crystal	space group	method	average volume per atom [Å³ per atom]
monoclinic AgKSb$_2$S$_4$	C2	MACE-MPA-0 (machine-learned potential)	29.5
Ga2AlAs3	Imm2	PBE	23.9
monoclinic ZrSi$_2$N$_4$	P2$_1$/m	PBE	12.6
monoclinic Mo$_2$W$_2$Te$_3$SSe$_4$	Pm	r²SCAN+D3(BJ)	22.0
monoclinic Bi$_3$SbS$_4$Br$_4$	Pm	PBE+D3(BJ)	26.6
orthorhombic CaSrH$_4$	Pmn2$_1$	PET-OMat-S+D3(BJ) (machine-learned potential)	12.8
PdNiGe2	Pmn21	PBE	15.2
BiSbTe3	P2/m	PBE+D3(BJ)	32.5
cubic SnZrBa$_2$O$_6$	Fm$\bar{3}$m	rigid-ion Morse (force field)	14.4
monoclinic Mo$_2$TeS$_3$	Cm	PBE+D3(BJ)	19.0
monoclinic ScInO$_3$	C2/m	PBEsol	12.6
trigonal LaLuO$_3$ (lanthanum lutetium oxide)	P3m1	SevenNet-l3i5 (machine-learned potential)	14.7
monoclinic Ti$_2$CN	C2/m	r2SCAN	9.8
orthorhombic Al$_2$LiNaSe$_4$	C222$_1$	PET-OMAD-S (machine-learned potential)	25.1
monoclinic SnGeSi$_2$O$_8$	C2	PBE	16.2
rhombohedral Cd$_5$S$_3$SeTe	R3m	Stillinger-Weber (force field)	27.0